1. the reaction Co(Me-amd)* → Co* + Me-amd* on Co(0001), Me-amd: N,N'-dimethylacetamidinate: harmonic transition-state theory on rev-vdW-DF2 (remark: this method missed its lab check on barriers; the saddle has no imaginary mode on a rigid slab) decadic logarithm of the forward rate coefficient in s⁻¹ at 200 °C 10.8, decadic logarithm of the forward rate coefficient in s⁻¹ at 300 °C 11.1, decadic logarithm of the forward rate coefficient in s⁻¹ at 400 °C 11.4, 300 °C reverse rate constant per site at unit coverages, log10(k/s⁻¹) 10.6
2. scission of surface-bound Ir(CO)₂ into surface-bound Ir(CO) and CO on Ir(100): harmonic transition-state theory on optB88-vdW//rev-vdW-DF2 (remark: the same calculation in rev-vdW-DF2 missed its lab check on barriers; DFT didn't follow the whole path) decadic logarithm of the forward rate coefficient in s⁻¹ at 200 °C 11.6, decadic logarithm of the forward rate coefficient in s⁻¹ at 300 °C 11.7, decadic logarithm of the forward rate coefficient in s⁻¹ at 400 °C 11.8, 300 °C reverse rate constant per site at unit coverages, log10(k/s⁻¹) 9.7
3. SiHF₂(ads) → SiHF(ads) + F(ads) on the Rh(100) surface: harmonic transition-state theory on r2SCAN+rVV10//rev-vdW-DF2 (remark: the same calculation in rev-vdW-DF2 missed its lab check on barriers; only an estimate, as no saddle converged; a reactant or product has no intact minimum; further bonds break past the saddle) decadic logarithm of the forward rate coefficient in s⁻¹ at 200 °C 12.3, decadic logarithm of the forward rate coefficient in s⁻¹ at 300 °C 12.3, decadic logarithm of the forward rate coefficient in s⁻¹ at 400 °C 12.2
4. cleavage of AlBrI* into AlBr* + I* on a D0₂₃ ZrAl₃(110) slab terminated by Al: harmonic transition-state theory on RPBE//rev-vdW-DF2 decadic logarithm of the forward rate coefficient in s⁻¹ at 200 °C 11.1, decadic logarithm of the forward rate coefficient in s⁻¹ at 300 °C 11.3, decadic logarithm of the forward rate coefficient in s⁻¹ at 400 °C 11.5, 300 °C reverse rate constant per site at unit coverages, log10(k/s⁻¹) 10.9
5. reaction Co(iPr-amd)2* → Co(CH3CH(CH3)NC(CH3)NC(CH3)CH3)(iPr-amd)* + H* on Co/Si-terminated CoSi(100) precovered with 1.9 N(CH3)2 per nm², 1.56 nm² cell, iPr-amd: N,N'-diisopropylacetamidinate: harmonic transition-state theory on optB88-vdW//rev-vdW-DF2 (remark: the same calculation in rev-vdW-DF2 missed its lab check on clean surfaces' barriers; close to its periodic image, so may depend on the cell's size; the barrier may be far too high, as the path may not begin at the reactant's lowest pose; may be too fast, as any rise to the separated fragments isn't counted) decadic logarithm of the forward rate coefficient in s⁻¹ at 200 °C -8.5, decadic logarithm of the forward rate coefficient in s⁻¹ at 300 °C -4.7, decadic logarithm of the forward rate coefficient in s⁻¹ at 400 °C -2.1
6. reaction NiCp(NO)* → Ni(cyclo[CCHCHCHCH])(NO)* + H* on Ni-terminated δ-Ni2Si(100) (axes b < a < c): harmonic transition-state theory on RPBE//rev-vdW-DF2 (remark: an adsorbate's ring lies on the surface, and has nearly left its metal) decadic logarithm of the forward rate coefficient in s⁻¹ at 200 °C 2.5, decadic logarithm of the forward rate coefficient in s⁻¹ at 300 °C 4.4, decadic logarithm of the forward rate coefficient in s⁻¹ at 400 °C 5.8, 300 °C reverse rate constant per site at unit coverages, log10(k/s⁻¹) 9.7
7. reaction MoH2(NH3)Cp2* → MoH2Cp2* + NH3* on Mo/N-terminated β-Mo2N(001): harmonic transition-state theory on RPBE//rev-vdW-DF2 (remark: an adsorbate's ring lies on the surface, and has nearly left its metal; the barrier may be far too high, as the path may not begin at the reactant's lowest pose) decadic logarithm of the forward rate coefficient in s⁻¹ at 200 °C 5.4, decadic logarithm of the forward rate coefficient in s⁻¹ at 300 °C 6.8, decadic logarithm of the forward rate coefficient in s⁻¹ at 400 °C 7.8
8. reaction MoCl₅* + SiI₃* → MoCl₄* + SiClI₃* on Mo/Si-terminated tetragonal MoSi₂(110): harmonic transition-state theory on RPBE//rev-vdW-DF2 log10 k_fwd (s⁻¹ per site, unit coverages) at 200 °C 1.8, log10 k_fwd (s⁻¹ per site, unit coverages) at 300 °C 3.8, log10 k_fwd (s⁻¹ per site, unit coverages) at 400 °C 5.2, 300 °C reverse rate constant per site at unit coverages, log10(k/s⁻¹) 4.1
9. HCOOH(a) → HCOO(a) + H(a) on Ru(0001) precovered with 1.3 2,4-dimethylpentadienyl/nm², 1.59 nm² cell, dmpd: 2,4-dimethylpentadienyl: harmonic transition-state theory on RPBE//rev-vdW-DF2 decadic logarithm of the forward rate coefficient in s⁻¹ at 200 °C 11.9, decadic logarithm of the forward rate coefficient in s⁻¹ at 300 °C 12.2, decadic logarithm of the forward rate coefficient in s⁻¹ at 400 °C 12.4, 300 °C reverse rate constant per site at unit coverages, log10(k/s⁻¹) 4.1
10. AlHF(ads) → AlF(ads) + H(ads) on the Pt(111) surface: harmonic transition-state theory on r2SCAN+rVV10//rev-vdW-DF2 (remark: the same calculation in rev-vdW-DF2 missed its lab check on barriers; the saddle is mainly another motion than the bond's breaking) decadic logarithm of the forward rate coefficient in s⁻¹ at 200 °C 11.9, decadic logarithm of the forward rate coefficient in s⁻¹ at 300 °C 12.0, decadic logarithm of the forward rate coefficient in s⁻¹ at 400 °C 12.1, 300 °C reverse rate constant per site at unit coverages, log10(k/s⁻¹) -1.8
11. the reaction NH3* → NH2* + H* on Mo(321) precovered with 3.0 (CH3)3CN per nm², 1.67 nm² cell: harmonic transition-state theory on optB88-vdW//rev-vdW-DF2 (remark: the same calculation in rev-vdW-DF2 missed its lab check on clean surfaces' barriers; the layer rearranges into a lower form than its reference; the layer has a lower arrangement that the search missed; counts from the reactant's rearranged layer; the top may be too high, as its layer is in a higher form than the reactant's; the search may have missed a lower arrangement of the layer) decadic logarithm of the forward rate coefficient in s⁻¹ at 200 °C 5.9, decadic logarithm of the forward rate coefficient in s⁻¹ at 300 °C 7.1, decadic logarithm of the forward rate coefficient in s⁻¹ at 400 °C 7.9
12. surface step Ti(CH₃)(ads) → Ti(ads) + CH₃(ads) on Ti₅Si₃(0001) with mixed Si/Ti termination: harmonic transition-state theory on optB88-vdW//rev-vdW-DF2 (remark: the same calculation in rev-vdW-DF2 missed its lab check on barriers; the program warned about an electronic state) decadic logarithm of the forward rate coefficient in s⁻¹ at 200 °C 5.7, decadic logarithm of the forward rate coefficient in s⁻¹ at 300 °C 6.9, decadic logarithm of the forward rate coefficient in s⁻¹ at 400 °C 7.8, 300 °C reverse rate constant per site at unit coverages, log10(k/s⁻¹) 3.4
13. the reaction Ti(N(CH3)2)2Cl2* → Ti(N(CH3)2)Cl2* + N(CH3)2* on Al-terminated γ-TiAl(110) precovered with 5.8 C2H5 per nm², 1.37 nm² cell: harmonic transition-state theory on r2SCAN+rVV10//rev-vdW-DF2 (remark: the same calculation in rev-vdW-DF2 missed its lab check on clean surfaces' barriers; the surface itself rearranges; the energy of spin polarization is rev-vdW-DF2's; the layer rearranges into a higher form than its reference, and a lower one may exist; may include a further rebuilding of the surface; only an estimate, as no saddle converged; the slab's lower magnetic state isn't used; may be too fast, as any rise to the separated fragments isn't counted) decadic logarithm of the forward rate coefficient in s⁻¹ at 200 °C -23.5, decadic logarithm of the forward rate coefficient in s⁻¹ at 300 °C -17.5, decadic logarithm of the forward rate coefficient in s⁻¹ at 400 °C -13.3, common logarithm of the reaction probability per surface collision from the gas phase at 300 °C, layer blocking not included -30.3
14. reaction Ti(CH3C(CH3)O)* → Ti* + CH3C(CH3)O* on Si/Ti-terminated C54-TiSi2(131) (axes a < b < c): harmonic transition-state theory on rev-vdW-DF2 (remark: this method missed its lab check on barriers) decadic logarithm of the forward rate coefficient in s⁻¹ at 200 °C -1.5, decadic logarithm of the forward rate coefficient in s⁻¹ at 300 °C 1.0, decadic logarithm of the forward rate coefficient in s⁻¹ at 400 °C 2.7, 300 °C reverse rate constant per site at unit coverages, log10(k/s⁻¹) 7.6
15. the reaction Co(tmeda)Cl2* + SiH3* → Co(tmeda)Cl* + SiH3Cl* on Co/Si-terminated CoSi2(110), tmeda: tetramethylethylenediamine: harmonic transition-state theory on rev-vdW-DF2 (remark: this method missed its lab check on barriers; only an estimate, as no saddle converged; further bonds break past the saddle) log10 k_fwd (s⁻¹ per site, unit coverages) at 200 °C 6.1, log10 k_fwd (s⁻¹ per site, unit coverages) at 300 °C 7.4, log10 k_fwd (s⁻¹ per site, unit coverages) at 400 °C 8.3, 300 °C reverse rate constant per site at unit coverages, log10(k/s⁻¹) 8.7
16. reaction Hf(CH3)2(NH3)Cp2* → Hf(CH3)2Cp2* + NH3* on Hf/N-terminated HfN(100): harmonic transition-state theory on rev-vdW-DF2 (remark: this method missed its lab check on barriers; an adsorbate's ring lies on the surface, and has nearly left its metal; no saddle was found on the path) decadic logarithm of the forward rate coefficient in s⁻¹ at 200 °C 5.9, decadic logarithm of the forward rate coefficient in s⁻¹ at 300 °C 7.4, decadic logarithm of the forward rate coefficient in s⁻¹ at 400 °C 8.5
17. SiHOCH₃* → SiOCH₃* + H* elementary reaction on Si-terminated ZrSi₂ ((021) facet, axes c < a < b): harmonic transition-state theory on rev-vdW-DF2 (remark: this method missed its lab check on barriers; the barrier may be too low, as DFT didn't follow the whole path) decadic logarithm of the forward rate coefficient in s⁻¹ at 200 °C 11.8, decadic logarithm of the forward rate coefficient in s⁻¹ at 300 °C 12.2, decadic logarithm of the forward rate coefficient in s⁻¹ at 400 °C 12.5, 300 °C reverse rate constant per site at unit coverages, log10(k/s⁻¹) 5.3
18. reaction SiHCl₃* → SiCl₃* + H* on Si-terminated IrSi(011) (axes b < a < c) precovered with 19.1 Ir per nm², supercell area of 1.57 nm²: harmonic transition-state theory on rev-vdW-DF2 (remark: this method missed its lab check on clean surfaces' barriers; the surface itself rearranges; it may split as it lands; may be too fast, as any rise to the separated fragments isn't counted; further bonds break past the saddle) decadic logarithm of the forward rate coefficient in s⁻¹ at 200 °C 9.3, decadic logarithm of the forward rate coefficient in s⁻¹ at 300 °C 9.8, decadic logarithm of the forward rate coefficient in s⁻¹ at 400 °C 10.2
19. the reaction [CH3][N]1[Si]2[N]([CH3])[C]12[CH3]* → cyclo[C(CH3)N(CH3)SiN(CH3)]* on Ni/Si-terminated NiSi(010) (axes b < a < c): harmonic transition-state theory on r2SCAN+rVV10//rev-vdW-DF2 (remark: the same calculation in rev-vdW-DF2 missed its lab check on barriers; further bonds break past the saddle) decadic logarithm of the forward rate coefficient in s⁻¹ at 200 °C 8.7, decadic logarithm of the forward rate coefficient in s⁻¹ at 300 °C 9.3, decadic logarithm of the forward rate coefficient in s⁻¹ at 400 °C 9.7, base-10 logarithm of the reverse reaction rate constant in s⁻¹ at 300 °C 12.0
20. SiCH₃* → CH₃* + Si* on Al/Cu-terminated η2-CuAl(001) (axes b < c < a): harmonic transition-state theory on r2SCAN+rVV10//rev-vdW-DF2 (remark: the same calculation in rev-vdW-DF2 missed its lab check on barriers) decadic logarithm of the forward rate coefficient in s⁻¹ at 200 °C 3.9, decadic logarithm of the forward rate coefficient in s⁻¹ at 300 °C 5.4, decadic logarithm of the forward rate coefficient in s⁻¹ at 400 °C 6.4, 300 °C reverse rate constant per site at unit coverages, log10(k/s⁻¹) 4.1
21. the reaction Ti(HN(CH3)2)(N(CH3)2)2Cp(NH)* → Ti(N(CH3)2)2Cp(NH)* + HN(CH3)2* on N/Ti-terminated TiN(100): harmonic transition-state theory on optB88-vdW//rev-vdW-DF2 (remark: the same calculation in rev-vdW-DF2 missed its lab check on barriers; only an estimate, as no saddle converged) decadic logarithm of the forward rate coefficient in s⁻¹ at 200 °C 11.9, decadic logarithm of the forward rate coefficient in s⁻¹ at 300 °C 12.3, decadic logarithm of the forward rate coefficient in s⁻¹ at 400 °C 12.6, 300 °C reverse rate constant per site at unit coverages, log10(k/s⁻¹) 6.9
22. reaction Co(CH3N(CH2)CH2CH2N(CH3)CH3)* → Co* + CH3N(CH2)CH2CH2N(CH3)CH3* on Al/Co-terminated CoAl(110) precovered with 2.2 I per nm², supercell area of 0.91 nm²: harmonic transition-state theory on RPBE//rev-vdW-DF2 (remark: the barrier may be too high, as the path starts above the reactants' lowest state; only an estimate, as no saddle converged) decadic logarithm of the forward rate coefficient in s⁻¹ at 200 °C -2.3, decadic logarithm of the forward rate coefficient in s⁻¹ at 300 °C 0.4, decadic logarithm of the forward rate coefficient in s⁻¹ at 400 °C 2.3, 300 °C reverse rate constant per site at unit coverages, log10(k/s⁻¹) 5.7
23. the reaction Al(CH2CHCH2)Cl2* → AlCl2* + CH2CHCH2* on Al-terminated NiAl(100): harmonic transition-state theory on rev-vdW-DF2 (remark: this method missed its lab check on barriers) decadic logarithm of the forward rate coefficient in s⁻¹ at 200 °C 11.4, decadic logarithm of the forward rate coefficient in s⁻¹ at 300 °C 11.6, decadic logarithm of the forward rate coefficient in s⁻¹ at 400 °C 11.8, 300 °C reverse rate constant per site at unit coverages, log10(k/s⁻¹) 8.0, log₁₀ of the surface reaction probability per collision from the gas phase at 300 °C 0.0
24. surface reaction MoI₄* → MoI₃* + I* on silicon-terminated Mo₃Si(110) precovered with 7.4 CH₃/nm², supercell area of 1.35 nm²: harmonic transition-state theory on RPBE//rev-vdW-DF2 (remark: the layer has a lower arrangement that the search missed; the layer rearranges into a higher form than its reference, and a lower one may exist; only an estimate, as no saddle converged; may be too fast, as any rise to the separated fragments isn't counted; the reactant is unbound in this method, so this means little) decadic logarithm of the forward rate coefficient in s⁻¹ at 200 °C -6.6, decadic logarithm of the forward rate coefficient in s⁻¹ at 300 °C -3.4, decadic logarithm of the forward rate coefficient in s⁻¹ at 400 °C -1.1
25. elementary step AlH(CH₃)₂* + RuF₅* → AlH(CH₃)₂F* + RuF₄* on Al/Ru-terminated RuAl(110): harmonic transition-state theory on rev-vdW-DF2 (remark: this method missed its lab check on barriers; close to its periodic image, so may depend on the cell's size; only an estimate, as no saddle converged) log10 k_fwd (s⁻¹ per site, unit coverages) at 200 °C 3.1, log10 k_fwd (s⁻¹ per site, unit coverages) at 300 °C 4.9, log10 k_fwd (s⁻¹ per site, unit coverages) at 400 °C 6.1, 300 °C reverse rate constant per site at unit coverages, log10(k/s⁻¹) -3.4
26. reaction NiCp(NO)* → Ni(cyclo[CCHCHCHCH])(NO)* + H* on Si-terminated NiSi2(111) precovered with 2.6 N(CH3)2 per nm², supercell area of 1.15 nm²: harmonic transition-state theory on rev-vdW-DF2 (remark: this method missed its lab check on clean surfaces' barriers; the barrier may be too low, as DFT didn't follow the whole path; may be too fast, as any rise to the separated fragments isn't counted) decadic logarithm of the forward rate coefficient in s⁻¹ at 200 °C -0.6, decadic logarithm of the forward rate coefficient in s⁻¹ at 300 °C 1.7, decadic logarithm of the forward rate coefficient in s⁻¹ at 400 °C 3.3, common logarithm of the reaction probability per surface collision from the gas phase at 300 °C, layer blocking not included -5.3
27. reaction Al(CH3)* → Al* + CH3* on Al/Rh-terminated RhAl(110) precovered with 5.9 Al(CH3) per nm², supercell area of 1.01 nm²: harmonic transition-state theory on r2SCAN+rVV10//rev-vdW-DF2 (remark: the same calculation in rev-vdW-DF2 missed its lab check on clean surfaces' barriers; the barrier may be too high, as the path starts above the reactants' lowest state; the saddle has no imaginary mode on a rigid slab) decadic logarithm of the forward rate coefficient in s⁻¹ at 200 °C -9.4, decadic logarithm of the forward rate coefficient in s⁻¹ at 300 °C -5.5, decadic logarithm of the forward rate coefficient in s⁻¹ at 400 °C -2.8
28. reaction Ni(C₂H₅)Cl* + H* → NiCl* + C₂H₆* on Al-terminated Ni₂Al₃(101̄1): harmonic transition-state theory on optB88-vdW//rev-vdW-DF2 (remark: the same calculation in rev-vdW-DF2 missed its lab check on barriers; the saddle is only one stage's, and another may be higher; DFT didn't follow the whole path) log10 k_fwd (s⁻¹ per site, unit coverages) at 200 °C 1.9, log10 k_fwd (s⁻¹ per site, unit coverages) at 300 °C 3.9, log10 k_fwd (s⁻¹ per site, unit coverages) at 400 °C 5.3, 300 °C reverse rate constant per site at unit coverages, log10(k/s⁻¹) 4.1